Computed values

Formula; Case; Theory; Remark; log10(k_forward [s⁻¹]), ZPE included, at 125 °C; log10(k_forward [s⁻¹]), ZPE included, at 400 °C; log10(k_rev/s⁻¹) with zero-point energy correction at 125 °C; log10(k_rev/s⁻¹) with zero-point energy correction at 400 °C
regular Si-Si bond near the Si(001)/SiO2 interface (nitrided SiO2); 1.2 Å into the Si from interface 1, total charge +1, reaction: Si-H-Si → Si-Si + H on a nearby anion; r2SCAN + transition-state theory with a kT/h prefactor; "one path at one site in one model; not checked against measurements"; -13.1; -2.2; -4.7; 2.7